Computed values

r2SCAN gives RuNi2Cu3 in Pm (+2% biaxial strain in the (010) plane) a d_max from Ni to its first coordination shell of 2.628 Å and a lattice strain Δd/d_0 of the (010) planes of -1.303 %.